Simulation summary

When the bound I–vacancy pair, with the vacancy on the Ru site, in ruthenium aluminide [Pm-3m, cubic] is calculated with r²SCAN (remark: not checked against measurements; the lowest interstitial has a host atom off its site, which may take a high barrier to reach; the small cell strains the interstitial, raising its energy), the log₁₀(N_vac/N_host) for a trapped I fraction of 0.5 at T = 100 °C is -84.3, the log₁₀(N_vac/N_host) for a trapped I fraction of 0.5 at T = 400 °C is -46.6 and the log₁₀(N_vac/N_host) for a trapped I fraction of 0.5 at T = 800 °C is -29.1. We ran r2SCAN+rVV10 on tetragonal (P42/nmc) ZrO2 with Ga on 6.25% of the cation sites and compensating vacancies on 1.56% of the O sites (clamped to the polar phase's (001) plane at 0% biaxial strain, in its own lowest orientation, one quasi-random Zr30Ga2O63 cell) (remark: this method missed its lab check) and found that its energy above the polar Pca2_1 film is -0.5 meV per formula unit. We ran RPBE//r2SCAN+rVV10 on the reaction Co(hfac)* + F* + Hhfac(g) → Co(hfac)2* + HF(g) at a top Co atom (originally bonded to 5 F) on (110)-oriented CoF2 surface (lateral cell area of 1.25 nm²) (remark: not checked against measurements; its electronic state is in doubt) and found that its reaction energy ΔE for taking up the ligand is 1.50 eV. When the reaction O-H* + SiH3(NiPr2) → O-SiH3* + HNiPr2 (first ligand exchange) on hydroxylated α-Al2O3(0001), with 5.1 terminal OH and 5.1 bridging OH per nm² (1.37 nm² cell) is calculated with HSE06-D3(BJ)//r2SCAN+rVV10 (remark: not checked against measurements), the binding energy before reaction (negative if bound) is -0.79 eV, the overall reaction energy, from separated reactants to separated products is -0.92 eV, the energy of the adsorbed products relative to the separated reactants, before desorption is -1.49 eV and the energy needed to release the adsorbed product into the gas phase is 0.57 eV. We ran r²SCAN on a substitutional Si impurity at the As site adjacent to a substitutional Te impurity at the As site (Si_{As}–Te_{As}) in zinc-blende gallium arsenide (charge 0, Cs symmetry, local vibrational mode: the 2nd highest of 3) and found that its harmonic vibrational frequency shift on substituting ³⁰Si for the defect's ²⁸Si is -10.6 cm⁻¹. We ran r2SCAN ΔSCF on r2SCAN+rVV10 geometries on an N atom (in C12H29N3Ta; bonded to C and Ta, and to Ti of the surface) of the adsorbed product of the step Ta(NtBu)(NEt2)3 → Ta(NtBu)(NEt2)2* + NEt2* on pristine TiN (100) facet (at a coverage of 0.86/nm²) (remark: not checked against measurements; the product may have lower forms; the hole is probably overscreened in this small cell) and found that its core-level N 1s binding-energy shift (relative to N bonded to C and Ta in gaseous Ta(NtBu)(NEt2)3, after adding the adsorbate-free surface's work function) is -1.39 eV and its final-state (screening) part of the N 1s shift (relative to N bonded to C and Ta in gaseous Ta(NtBu)(NEt2)3, after adding the adsorbate-free surface's work function) is -2.08 eV. We ran optB88-vdW//rev-vdW-DF2 on CH3CH2CH2C adsorbate on Al/Cu-terminated η2-CuAl(001) slab (axes b < c < a) (remark: the same calculation in rev-vdW-DF2 missed its lab check) and found that its ΔEf [CH4(g)/H2(g) reference] is 3.13 eV. We ran PBE0-D3(BJ)//ωB97X-D3(BJ) on the gas-phase protolysis Ti(NH2)Cl3 + NH3 → Ti(NH2)2Cl2 + HCl (remark: the same calculation in ωB97M-V missed its lab check on transition metals' reaction enthalpies) and found that its ΔH_rxn at 298 K is 68.4 kJ/mol.